crystal  method  result
orthorhombic CrSBr (001) grown on trigonal SnS₂ (0001)  r²SCAN+rVV10  work of separation 0.18 J/m²; shortest distance across 3.49 Å; interface dipole 0.00 eV
P4/mmm CoPt(001) on Fm-3m TbAs(100)  r²SCAN+rVV10  work of separation 2.47 J/m²; shortest distance across 2.62 Å; contact potential 1.25 eV